HSE06 gives hexagonal Sr$_2$ZnGe$_2$Si (space group P6$_3$/mmc, #194) a calculated band gap of 0.00 eV.
r²SCAN gives orthorhombic SrGa$_4$S$_7$ (space group Pmn2$_1$, #31) a hole mass (along b) of 1.4 m_e, a hole mass (along c) of 2.0 m_e and a hole mass (along a) of 9.5 m_e.